Compound  Symmetry  Case  measured  Method  Remark  Result
α-PbO2-type SnO₂  -  (001) surface, film thickness 5.3 Å  -  PBEsol  -  surface energy σ 1.4 J/m²
CsCl-type LiAg  -  (110) surface, film thickness 9.0 Å  -  PET-MAD-S 1.6 (machine-learned potential)  -  surface energy σ 0.6 J/m²
PbO  No. 129  -  formation enthalpy = -219.2 kJ/mol (red form)  MACE-MPA-0 (machine-learned potential)  doubtful: it includes the strain energy of another functional's geometry  ΔEf -1.2 eV/atom
Zn₂Al₅  No. 12  neutral Zn-on-Al antisite defect (next to 10 Al and 2 Zn), 35-atom supercell  -  PBE  -  mean radial shift ⟨Δr⟩ of the defect's first neighbours (negative if inward) -0.002 Å; largest atomic shift in the host crystal 0.016 Å
t-LaNbO₄  -  Ba incorporated on the La sublattice, 1 of 4 replaced  -  PBEsol  doubtful: it includes the strain energy of another functional's geometry  substitution energy E_sub 4.2 eV
HgSnCO  R3m  (11-20) surface, 3.6 Å film  -  WC  doubtful: it includes the strain energy of another functional's geometry  surface energy σ 0.8 J/m²
Al₂InGa₃Sb₆  No. 8  (010) surface, film thickness 19.7 Å  -  LDA  -  calculated band gap Eg 0.4 eV
Zn₂Cd₄Se₃Te₃  No. 8  -  -  Stillinger-Weber (force field)  -  K0 55 GPa
Zr₃NbC₄  No. 166  neutral Zr-on-Nb antisite defect, 32-atom supercell  -  PBE  -  density of states within about 0.4 eV of the Fermi energy 0.224 states/eV per atom
PbMgSeTe  R3m  (11-20) surface, 4.3 Å film  -  r2SCAN  doubtful: it includes the strain energy of another functional's geometry  surface energy σ 0.2 J/m²
Zn2SSe  R3m  (11-20) surface, 3.9 Å film  -  PBE0@PBE  -  calculated band gap Eg 4.4 eV
akimotoite (MgSiO3)  R-3  -  MgSiO3 (enstatite, Pbca): band gap = 8.8 eV (300 K, normal-incidence specular reflectance)  r²SCAN+rVV10  -  calculated band gap Eg 6.6 eV